Relaxed structures from a DFT study of CCCH2O adsorbed on Ir(100)

They can include metastable forms and reference structures, such as a clean host or a free molecule. Learned potentials proposed many of the starting structures, and made any amorphous part.

A slab (C3H2Ir80O), relaxed in rev-vdW-DF2 with the first 48 atoms held:
86
Lattice="10.9144 0 0 0 10.9144 0 0 0 25" pbc="T T F"
Ir 0 0 6
Ir 2.729 0 6
Ir 5.457 0 6
Ir 8.186 0 6
Ir 0 2.729 6
Ir 2.729 2.729 6
Ir 5.457 2.729 6
Ir 8.186 2.729 6
Ir 0 5.457 6
Ir 2.729 5.457 6
Ir 5.457 5.457 6
Ir 8.186 5.457 6
Ir 0 8.186 6
Ir 2.729 8.186 6
Ir 5.457 8.186 6
Ir 8.186 8.186 6
Ir 1.364 1.364 7.929
Ir 4.093 1.364 7.929
Ir 6.822 1.364 7.929
Ir 9.55 1.364 7.929
Ir 1.364 4.093 7.929
Ir 4.093 4.093 7.929
Ir 6.822 4.093 7.929
Ir 9.55 4.093 7.929
Ir 1.364 6.822 7.929
Ir 4.093 6.822 7.929
Ir 6.822 6.822 7.929
Ir 9.55 6.822 7.929
Ir 1.364 9.55 7.929
Ir 4.093 9.55 7.929
Ir 6.822 9.55 7.929
Ir 9.55 9.55 7.929
Ir 0 0 9.859
Ir 2.729 0 9.859
Ir 5.457 0 9.859
Ir 8.186 0 9.859
Ir 0 2.729 9.859
Ir 2.729 2.729 9.859
Ir 5.457 2.729 9.859
Ir 8.186 2.729 9.859
Ir 0 5.457 9.859
Ir 2.729 5.457 9.859
Ir 5.457 5.457 9.859
Ir 8.186 5.457 9.859
Ir 0 8.186 9.859
Ir 2.729 8.186 9.859
Ir 5.457 8.186 9.859
Ir 8.186 8.186 9.859
Ir 1.382 1.338 11.794
Ir 6.804 1.338 11.794
Ir 4.093 1.36 11.816
Ir 9.55 1.36 11.766
Ir 1.359 4.106 11.816
Ir 4.093 4.094 11.811
Ir 6.826 4.106 11.816
Ir 9.55 4.118 11.8
Ir 4.093 6.824 11.811
Ir 9.55 6.831 11.844
Ir 1.36 9.549 11.828
Ir 4.093 9.55 11.817
Ir 6.826 9.549 11.828
Ir 9.55 9.552 11.825
Ir 1.342 6.812 11.851
Ir 6.844 6.812 11.851
Ir 0.055 2.736 13.64
Ir 2.734 2.726 13.624
Ir 5.452 2.725 13.624
Ir 8.131 2.736 13.64
Ir 2.748 5.458 13.642
Ir 5.438 5.458 13.642
Ir 2.734 8.189 13.644
Ir 5.452 8.189 13.643
Ir 2.735 10.913 13.642
Ir 5.451 10.913 13.642
Ir 8.197 0.028 13.723
Ir 10.904 0.028 13.723
Ir 0.053 5.441 13.724
Ir 8.133 5.441 13.724
Ir 0.002 8.205 13.651
Ir 8.183 8.205 13.651
C 9.55 1.297 14.786
C 9.55 2.666 15.138
O 9.55 5.093 15.303
C 9.551 3.853 16.068
H 8.647 3.867 16.701
H 10.454 3.867 16.701

A slab (C3H2Ir80O), relaxed in rev-vdW-DF2 with the first 48 atoms held:
86
Lattice="10.9144 0 0 0 10.9144 0 0 0 25" pbc="T T F"
Ir 0 0 6
Ir 2.729 0 6
Ir 5.457 0 6
Ir 8.186 0 6
Ir 0 2.729 6
Ir 2.729 2.729 6
Ir 5.457 2.729 6
Ir 8.186 2.729 6
Ir 0 5.457 6
Ir 2.729 5.457 6
Ir 5.457 5.457 6
Ir 8.186 5.457 6
Ir 0 8.186 6
Ir 2.729 8.186 6
Ir 5.457 8.186 6
Ir 8.186 8.186 6
Ir 1.364 1.364 7.929
Ir 4.093 1.364 7.929
Ir 6.822 1.364 7.929
Ir 9.55 1.364 7.929
Ir 1.364 4.093 7.929
Ir 4.093 4.093 7.929
Ir 6.822 4.093 7.929
Ir 9.55 4.093 7.929
Ir 1.364 6.822 7.929
Ir 4.093 6.822 7.929
Ir 6.822 6.822 7.929
Ir 9.55 6.822 7.929
Ir 1.364 9.55 7.929
Ir 4.093 9.55 7.929
Ir 6.822 9.55 7.929
Ir 9.55 9.55 7.929
Ir 0 0 9.859
Ir 2.729 0 9.859
Ir 5.457 0 9.859
Ir 8.186 0 9.859
Ir 0 2.729 9.859
Ir 2.729 2.729 9.859
Ir 5.457 2.729 9.859
Ir 8.186 2.729 9.859
Ir 0 5.457 9.859
Ir 2.729 5.457 9.859
Ir 5.457 5.457 9.859
Ir 8.186 5.457 9.859
Ir 0 8.186 9.859
Ir 2.729 8.186 9.859
Ir 5.457 8.186 9.859
Ir 8.186 8.186 9.859
Ir 9.55 1.339 11.799
Ir 1.359 1.351 11.816
Ir 4.093 1.364 11.811
Ir 6.826 1.351 11.816
Ir 1.382 4.119 11.794
Ir 4.093 4.098 11.816
Ir 6.803 4.119 11.794
Ir 9.55 4.098 11.766
Ir 1.36 6.824 11.828
Ir 4.093 6.823 11.817
Ir 6.826 6.823 11.828
Ir 9.55 6.821 11.825
Ir 4.093 9.548 11.811
Ir 9.55 9.542 11.844
Ir 1.342 9.56 11.851
Ir 6.844 9.56 11.851
Ir 2.748 0 13.642
Ir 5.438 0 13.642
Ir 0.054 2.721 13.64
Ir 2.734 2.732 13.624
Ir 5.452 2.732 13.624
Ir 8.131 2.722 13.639
Ir 2.735 5.459 13.642
Ir 5.451 5.459 13.642
Ir 2.734 8.183 13.643
Ir 5.452 8.183 13.643
Ir 0.053 0.017 13.725
Ir 8.132 0.017 13.724
Ir 8.197 5.431 13.723
Ir 10.903 5.431 13.724
Ir 0.002 8.168 13.651
Ir 8.183 8.168 13.651
C 9.55 4.162 14.785
C 9.55 2.794 15.139
O 9.55 0.367 15.304
C 9.549 1.608 16.07
H 8.646 1.594 16.702
H 10.452 1.595 16.702

A slab (C3H2Ir80O), relaxed in rev-vdW-DF2 with the first 48 atoms held:
86
Lattice="10.9144 0 0 0 10.9144 0 0 0 25" pbc="T T F"
Ir 0 0 6
Ir 2.729 0 6
Ir 5.457 0 6
Ir 8.186 0 6
Ir 0 2.729 6
Ir 2.729 2.729 6
Ir 5.457 2.729 6
Ir 8.186 2.729 6
Ir 0 5.457 6
Ir 2.729 5.457 6
Ir 5.457 5.457 6
Ir 8.186 5.457 6
Ir 0 8.186 6
Ir 2.729 8.186 6
Ir 5.457 8.186 6
Ir 8.186 8.186 6
Ir 1.364 1.364 7.929
Ir 4.093 1.364 7.929
Ir 6.822 1.364 7.929
Ir 9.55 1.364 7.929
Ir 1.364 4.093 7.929
Ir 4.093 4.093 7.929
Ir 6.822 4.093 7.929
Ir 9.55 4.093 7.929
Ir 1.364 6.822 7.929
Ir 4.093 6.822 7.929
Ir 6.822 6.822 7.929
Ir 9.55 6.822 7.929
Ir 1.364 9.55 7.929
Ir 4.093 9.55 7.929
Ir 6.822 9.55 7.929
Ir 9.55 9.55 7.929
Ir 0 0 9.859
Ir 2.729 0 9.859
Ir 5.457 0 9.859
Ir 8.186 0 9.859
Ir 0 2.729 9.859
Ir 2.729 2.729 9.859
Ir 5.457 2.729 9.859
Ir 8.186 2.729 9.859
Ir 0 5.457 9.859
Ir 2.729 5.457 9.859
Ir 5.457 5.457 9.859
Ir 8.186 5.457 9.859
Ir 0 8.186 9.859
Ir 2.729 8.186 9.859
Ir 5.457 8.186 9.859
Ir 8.186 8.186 9.859
Ir 1.352 1.348 11.838
Ir 4.09 1.371 11.803
Ir 6.823 1.375 11.804
Ir 9.559 1.355 11.835
Ir 1.366 4.088 11.812
Ir 4.091 4.098 11.817
Ir 6.82 4.091 11.808
Ir 9.55 4.088 11.815
Ir 1.362 6.816 11.827
Ir 4.098 6.811 11.813
Ir 6.825 6.806 11.81
Ir 9.561 6.836 11.81
Ir 1.373 9.559 11.823
Ir 4.098 9.55 11.807
Ir 6.814 9.559 11.801
Ir 9.543 9.567 11.818
Ir 2.756 0.008 13.635
Ir 5.456 0.008 13.629
Ir 8.154 0.016 13.63
Ir 0.004 2.736 13.647
Ir 2.732 2.729 13.637
Ir 5.455 2.73 13.633
Ir 8.171 2.732 13.639
Ir 2.735 5.446 13.645
Ir 5.461 5.45 13.638
Ir 2.768 8.184 13.616
Ir 5.466 8.189 13.623
Ir 10.886 0.065 13.737
Ir 8.18 5.454 13.745
Ir 0.106 8.149 13.725
Ir 8.126 8.224 13.695
Ir 0.003 5.435 13.753
C 9.538 6.409 14.867
C 9.475 7.79 15.159
O 0.142 9.51 15.326
C 10.042 8.818 16.117
H 9.278 9.524 16.474
H 10.57 8.356 16.968
